BaFFeO2 (space group #152) was studied in HSE06, where its cell volume per atom equals 13.3 Å3/atom.